Computed values

formula  space group  system  method  remark  result
free-standing Hf0.5Zr0.5O2 slab (parent phase: monoclinic P21/c, orientation: (-111), cation layers: 5)  -  cations ordered in alternating Hf and Zr planes, 1 NH3 per surface, in-plane cell area 44 Å²  r²SCAN+rVV10  not checked against measurements; sensitive to the arrangement of H  size of the vacuum-level shift from one face to the other 0.01 eV; ionization energy shift with respect to the bare film (referenced to the bulk band edge, average of both faces) -1.53 eV
amorphous Al2O3 surface with an OH density of 7.2 nm⁻²  -  reaction C6H6N* + H* → aniline at a full inhibitor layer of aniline (bound by aniline + OH* → C6H6N* + H2O; 4.5 per nm²), supercell area of 1.11 nm²  optB88-vdW//r²SCAN+rVV10  r2SCAN+rVV10 missed its lab check on layers' densities and losses; one patch of a glass that a learned potential made; the slab has a lower form  activation energy (E_act) 0.16 eV; reaction energy with products adsorbed -0.52 eV; reaction energy after desorption of the gaseous product 1.31 eV; desorption energy of the gaseous by-product 1.83 eV
amorphous In-Ga-Zn-O (In:Ga:Zn = 3:2:1)  -  In atom (bonded to 5 O; 3.75 Å from the defect) at an O vacancy (charge 0; the missing O was bonded to 3 In and 1 Ga; nearest metals In at 1.4 Å, Ga at 2.1 Å, In at 2.3 Å, In at 2.6 Å and Zn at 3.3 Å)  LAK on r²SCAN geometries  such values missed their lab check, which had only other elements; a learned potential made the glass; it may ionize in a larger cell  indium-115 quadrupolar coupling C_Q -264 MHz
CH adsorbed on Si-precovered Ir(111) with 16.5 Si atoms per nm²  -  A = 1.03 nm²  r²SCAN+rVV10//rev-vdW-DF2  the same calculation in rev-vdW-DF2 missed its lab check on clean surfaces; the surface itself rearranges; the layer rearranges into a lower form than its reference; the layer has a lower arrangement that the search missed; the layer is metastable  formation energy relative to CH4(g) and H2(g) -0.10 eV; ΔΔE_ads vs. clean surface (positive = weaker binding) -0.51 eV
oxygen vacancy in amorphous gallium–zinc oxide (Ga:Zn atomic ratio 2:1)  -  -  HSE06 (relaxed in HSE06) + transition-state theory with r²SCAN prefactors  a learned potential made the glass; not checked against measurements  σ_Ea of the defect diffusion coefficient over samples, charge +2, 100 to 400 °C 0.29 eV
gas-phase dissociative electron attachment e⁻ + Ru(EtCp)(CO) → Ru(CO) + EtCp⁻  -  -  r²SCAN-D4//ωB97X-D3(BJ)  not checked against measurements  thermochemical threshold E_th(0 K) 1.94 eV
Al2Au3Sr  Pnma  r2SCAN-optimized geometry with lattice parameters b < c < a  LAK  -  ballistic-limit conductance per cross-sectional area, current crossing the (001) plane 0.330 ×10¹⁵ S/m²; ballistic-limit conductance per cross-sectional area, current crossing the (100) plane 0.299 ×10¹⁵ S/m²; ballistic-limit conductance per cross-sectional area, current crossing the (010) plane 0.355 ×10¹⁵ S/m²; ballistic-limit conductance per cross-sectional area, current crossing the (110) plane 0.346 ×10¹⁵ S/m²; ballistic-limit conductance per cross-sectional area, current crossing the (101) plane 0.319 ×10¹⁵ S/m²; ballistic-limit conductance per cross-sectional area, current crossing the (011) plane 0.351 ×10¹⁵ S/m²
diamond (carbon)  -  H_i center, at the lowest point of the migration energy curve  PBEsol  the same calculation in r2SCAN missed its lab check  lowest principal value of the elastic dipole tensor for q = +1, E_F = E_VBM (positive = expansive) 5.5 eV; elastic dipole tensor, middle principal component, q = +1, E_F at VBM, positive if the defect expands the lattice 5.8 eV; elastic dipole tensor, max. principal value (q = +1, E_F at VBM, > 0 for expansion) 18.2 eV
zinc-blende CdS  F-43m  Ag on Cd's site  HSE06  a lower state may be missing  E_ZPL (electron capture, initial charge 0) 1.55 eV; relaxation energy for electron capture in charge state 0 0.25 eV; ⟨ħω⟩ (e⁻ capture, initial q = 0) 28 meV; lower bound on the Huang–Rhys factor S for electron capture in charge state 0 8.9; classical ΔE_b for nonradiative electron capture at charge 0 1.72 eV; photoluminescence peak energy for radiative recombination of a conduction-band electron with the defect in charge state 0 1.30 eV
gas-phase reaction Ge(iBu)4 → Ge(iBu)3 + iBu  -  -  ωB97M-V//PBE0-D3(BJ)  -  bond strength as the dissociation enthalpy at T = 298 K 327.8 kJ mol⁻¹; G(products) − G(reactants) at 298 K and 1 bar 258 kJ mol⁻¹; G(products) − G(reactants) at 500 K and 1 bar 208 kJ mol⁻¹; G(products) − G(reactants) at 700 K and 1 bar 159 kJ mol⁻¹
gas-phase reaction HfCl4 + Si(OSiH3)3 → HfCl3 + SiCl(OSiH3)3  -  second reactant: a molecular model of an E′ centre, which is a threefold Si with an unpaired electron; surface modeled: silica  PW6B95-D3(BJ)//ωB97X-D3(BJ)  not checked against measurements; strong spin-orbit coupling is left out  enthalpy change of the reaction at 298 K 3.5 kJ mol⁻¹
gaseous Ga(C5Me5)Me⁺  -  singlet, cation of: methyl(pentamethylcyclopentadienyl)gallium  ωB97X-D3(BJ)  -  ZPE 7.102 eV
isolated neutral Cl–Co atom pair  -  head-on approach along the lowest potential curve found, at the stated c.m. energy  scalar-relativistic ωB97M-V  not checked against measurements  minimum approach distance at an energy of 1 eV 1.565 Å; minimum approach distance at an energy of 3 eV 1.499 Å; minimum approach distance at an energy of 10 eV 1.349 Å; minimum approach distance at an energy of 30 eV 1.142 Å; minimum approach distance at an energy of 100 eV 0.885 Å; minimum approach distance at an energy of 300 eV 0.687 Å
amorphous In-Ga-Zn-O (In:Ga:Zn = 2:1:2)  -  O atom (bonded to 1 In, 1 Ga and 2 Zn at 1.98 to 2.21 Å), quenched sample no. 3, free of defects  r²SCAN with semicore states  such values missed their lab check; a learned potential made the glass  ¹⁷O C_Q 1.64 MHz
AbA-BcB-CaC-AbA-BcB-CaC stacked 6-layer MoS2  -  bottom-up stacking notation, uppercase anions  r²SCAN+rVV10  not checked against measurements  average electrostatic potential at the atoms of layer 2 relative to those of layer 1 (layers numbered from the bottom) -46.6 mV; upward e⁻ transfer (layer 1 → layer 2) 1.67 ×10¹² cm⁻²; average electrostatic potential at the atoms of layer 3 relative to those of layer 2 (layers numbered from the bottom) -55.8 mV; upward e⁻ transfer (layer 2 → layer 3) 1.76 ×10¹² cm⁻²; average electrostatic potential at the atoms of layer 4 relative to those of layer 3 (layers numbered from the bottom) -56.5 mV; upward e⁻ transfer (layer 3 → layer 4) 1.77 ×10¹² cm⁻²
the reaction SiH2CH2CHCH2* → SiHCH2CHCH2* + H* on Si-terminated IrSi(011) (axes b < a < c)  -  -  optB88-vdW//rev-vdW-DF2  not checked against measurements  ΔE_r (each adsorbed species calculated separately) -0.12 eV
Pca2_1 HfO2 (111) slab in vacuum (6 cation layers)  -  c as the polar axis, negative surface decorated with H⁺ and positive surface with OH⁻, 2 of each per 1×2 cell of area 90 Å²  r²SCAN+rVV10  not checked against measurements  d_1,2 (cation layers numbered from the P+ surface) 2.931 Å; d_2,3 (cation layers numbered from the P+ surface) 2.934 Å; d_3,4 (cation layers numbered from the P+ surface) 2.937 Å; d_4,5 (cation layers numbered from the P+ surface) 2.943 Å; d_5,6 (cation layers numbered from the P+ surface) 2.927 Å
amorphous InGaZnO4 quenched at 3 K/ps  -  O atom (bonded to 1 Ga and 2 Zn; 2.90 Å from the defect) at interstitial H (charge -1; as a hydroxyl; nearest metals Ga at 2.4 Å, Zn at 2.5 Å, Zn at 2.9 Å, Zn at 2.9 Å and Ga at 3.1 Å)  r²SCAN  not checked against measurements; a learned potential made the glass; metals trap two of the electrons, and in HSE06 such forms are almost never as stable as charge +1; without the cell's charged background, about 0.2 eV higher per unit of positive charge; with the core hole its sign may differ  ΔE_B(O 1s, initial state) with respect to the pristine-film O average -0.33 eV; O 1s binding energy shift without final-state effects, relative to the same atom in the absence of the defect 0.11 eV
amorphous In2O3  -  O atom (bonded to 4 In; 2.61 Å from the defect) at an O vacancy holding one H (charge -1; as H on metal; the missing O was bonded to 3 In; nearest metals In at 1.4 Å, In at 1.9 Å, In at 2.3 Å, In at 3.1 Å and In at 3.8 Å)  HSE06 on r²SCAN geometries  such values missed their lab check; a learned potential made the glass; metals trap two of the electrons, and in HSE06 such forms are almost never as stable as charge +1; the sign means little, as η is near 1  ¹⁷O C_Q -2.22 MHz
Mg substituting for Zn at the 180° domain wall on (21-30) in wurtzite ZnO  -  IDB* wall with one kink per 2.5 unit cells, moving by kink propagation, q = 0, wall area per defect 89 Å²  PBEsol on r²SCAN+rVV10 geometries  not checked against measurements  energy barrier for the DW to step through the point defect, easy direction of motion 0.484 eV; barrier to the wall stepping through the defect in the less favorable direction 0.484 eV; maximum cumulative energy rise as the domain wall passes the defect, easier direction 0.494 eV; overall activation energy for the domain wall to cross the defect, harder direction 0.495 eV; domain-wall propagation barrier in the absence of the defect, at equal wall area 0.482 eV
gas-phase bond cleavage in SF5Br⁻ yielding SF5 + Br⁻  -  -  ωB97M-V//ωB97X-D3(BJ)  not checked against measurements  fragmentation energy at 0 K 1.55 eV
isolated neutral Rh–I atom pair  -  lowest electronic state located, positive if the negative end points away from I  scalar-relativistic r²SCAN  -  electric dipole moment at an internuclear distance of 1.4 Å -0.33 D; electric dipole moment at an internuclear distance of 1.5 Å -0.65 D; electric dipole moment at an internuclear distance of 1.6 Å -0.85 D; electric dipole moment at an internuclear distance of 1.8 Å -1.13 D; electric dipole moment at an internuclear distance of 2 Å -1.56 D; electric dipole moment at an internuclear distance of 2.2 Å -2.83 D
2H-WSe2  P63/mmc  Sb on Se's site  r²SCAN+rVV10 with HSE06 band edges  this method missed its lab check  highest stable charge state 0.00 e; lowest thermodynamically stable charge state -1 e
the reaction SiBr3CH3* → SiBr3* + CH3* on W(110)  -  -  harmonic transition-state theory on RPBE//rev-vdW-DF2  the path may rise further; only an estimate, as no saddle converged; further bonds break past the saddle; the reactant is unbound in this method, so this means little  log10 of the rate constant of the forward reaction in s⁻¹ at 200 °C 13.0; log10 of the rate constant of the forward reaction in s⁻¹ at 300 °C 12.9; log10 of the rate constant of the forward reaction in s⁻¹ at 400 °C 12.9